Simulation summary

Q: What does DFT (r2SCAN) give for an O atom (bonded to 2 In, 1 Ga and 1 Zn at 1.84 to 2.31 Å) in non-crystalline InGaZnO$_{4}$ (pristine structure from quench run 1) (remark: such values missed their lab check; a learned potential made the glass)?
A: The quadrupole coupling C_Q of ¹⁷O is 4.51 MHz and the field-gradient asymmetry η is 0.26.

Q: What does HSE06 on r²SCAN geometries give for an O atom (bonded to 2 In and 1 Ga; 2.75 Å from the defect) at interstitial H (charge -1; as a hydroxyl; nearest metals Ga at 2.4 Å, In at 2.6 Å, In at 2.7 Å, In at 3.2 Å and In at 3.2 Å) in a-InGaZnO (In:Ga:Zn = 2:2:1) (remark: such values missed their lab check; a learned potential made the glass; metals trap two of the electrons, and in HSE06 such forms are almost never as stable as charge +1; includes a lasting rearrangement of the glass)?
A: The quadrupole coupling C_Q of ¹⁷O is 4.47 MHz.

Q: What does HSE06 on r²SCAN geometries give for an O atom (bonded to 2 Ga and 1 Zn; 3.13 Å from the defect) at interstitial H (charge +1; as a hydroxyl; nearest metals Ga at 2.4 Å, Zn at 2.6 Å, Zn at 2.8 Å, Ga at 2.8 Å and In at 3.0 Å) in a-InGaZnO (In:Ga:Zn = 1:1:2) (remark: such values missed their lab check; a learned potential made the glass)?
A: The quadrupole coupling C_Q of ¹⁷O is -4.36 MHz.